Computed values

Formula	System	Method	Hf–O separation at the saddle point for the bond that forms [Å]	Cl–Si separation at the saddle point for the bond that forms [Å]	dTS(Hf–Cl) of the bond cleaved in the reaction [Å]	dTS(O–Si) of the bond cleaved in the reaction [Å]	Lower bound on the saddle-point imaginary frequency [cm-1]
OCH3-covered SiO2(101) in the α-cristobalite phase with an areal density of 4.9 OCH3/nm²	reaction HfCl4 → HfCl3* + Cl* (opening one of the surface's Si-O bonds), cell footprint 1.63 nm²	r2SCAN+rVV10	2.05	2.07	4.25	2.29	128